Calculated properties

CCSD(T)//ωB97X-D3(BJ) gives gaseous SnCl3(SMe) (name: trichloro(methanethiolato)tin) (remark: not checked against measurements) a vertical ionization energy of 9.92 eV, an adiabatic ionization energy of 9.43 eV, a vertical electron affinity of 0.85 eV, an adiabatic electron affinity of 2.04 eV and an anion vertical detachment energy of 3.37 eV. PBEsol gives an ordered alloy formed by replacing 1 out of every 16 Cu atoms with Sb in Cu (Fm-3m) (neutral Cu15Sb cell of space group Im-3m, uniaxial tension along [110], other stress components relaxed) a true tensile stress (at 10% tensile strain) of 3.56 GPa.